DFT results

monoclinic Sr₂SnS₃(001) in C2/c, #15, 7.9 Å thin film by r2SCAN => surface energy 0.44 J/m²
Rb2NaRhCl6 in P-3m1, (10-10) surface, 18.0 Å film by PBEsol => surface energy 0.10 J/m²
hexagonal CaCuAs(112̄0) in P6̄m2, #187, 8.1 Å thin film by r2SCAN => surface energy 1.07 J/m²
orthorhombic CsRbPdS₂(010) in Imm2, #44, 11.0 Å thin film by PET-MAD-S 1.6 (machine-learned potential) => surface energy 0.52 J/m²
Hg2Zn3Te5 in R3m, (11-20) surface, 8.8 Å film by Stillinger-Weber (force field) => surface energy 0.57 J/m²
rhombohedral Mg₅Y(101̄0) in R32, #155, 6.4 Å thin film by r2SCAN (remark: doubtful: it includes the strain energy of another functional's geometry) => surface energy 0.71 J/m²
CdZn2S2Se in R3m, (11-20) surface, 3.9 Å film by PET-MAD-S 1.6 (machine-learned potential) => surface energy 0.30 J/m²
HfPdSi in P21/m, (010) surface, 7.8 Å film by HSE12s (remark: doubtful: it includes the strain energy of another functional's geometry) => surface energy 2.37 J/m²
monoclinic Au₅Ga₂Ge₂(110) in C2/m, #12, 10.5 Å thin film by HSE06 (remark: doubtful: it includes the strain energy of another functional's geometry) => surface energy 0.54 J/m²
tetragonal SrMgTiPt₂(100) in I4̄m2, #119, 6.4 Å thin film by PBEsol => surface energy 1.24 J/m²
monoclinic Ru₅Rh(010) in Cm, #8, 8.1 Å thin film by PBEsol => surface energy 3.75 J/m²
orthorhombic Sc₃GaO(110) in Cmcm, #63, 6.4 Å thin film by r2SCAN+D3(BJ)-ATM => surface energy 1.67 J/m²
orthorhombic Pb₃CdS₄(100) in Imm2, #44, 10.1 Å thin film by r2SCAN => surface energy 0.50 J/m²
trigonal Ta₃Cu₂Al₃(112̄0) in P3m1, #156, 10.9 Å thin film by PBEsol => surface energy 1.83 J/m²
tetragonal SrZnSb₂(100) in I4/mmm, #139, 8.7 Å thin film by HSE06 (remark: doubtful: it includes the strain energy of another functional's geometry) => surface energy 0.48 J/m²
PuSbTe in P4/nmm, (100) surface, 10.7 Å film by PBEsol => surface energy 0.95 J/m²
monoclinic MgHf₅N₆(010) in C2/m, #12, 4.7 Å thin film by PBEsol => surface energy 3.62 J/m²
tetragonal AgIn₄(001) in I4/m, #87, 9.8 Å thin film by HISS (remark: doubtful: it includes the strain energy of another functional's geometry) => surface energy 0.34 J/m²
Na2SrCoO4 in I-4, (100) surface, 11.4 Å film by PBEsol => surface energy 0.75 J/m²
rhombohedral ordered Ta₀.₅Nb₀.₅C(112̄0) in R3m, #160, 9.3 Å thin film by PET-OMAD-S (machine-learned potential) => surface energy 3.25 J/m²
orthorhombic NbMo₂Pt(110) in Ama2, #40, 4.1 Å thin film by PBEsol => surface energy 2.84 J/m²
tetragonal Cu₃InSe₄(100) in I4̄2m, #121, 8.4 Å thin film by r2SCAN => surface energy 0.75 J/m²
hexagonal Ta₂MoN₃(112̄0) in P6̄m2, #187, 7.3 Å thin film by PET-OMat-S (machine-learned potential) => surface energy 2.19 J/m²
monoclinic Mg₂HfO₄(100) in C2/m, #12, 5.3 Å thin film by rev-vdW-DF2 (remark: doubtful: it includes the strain energy of another functional's geometry) => surface energy 0.87 J/m²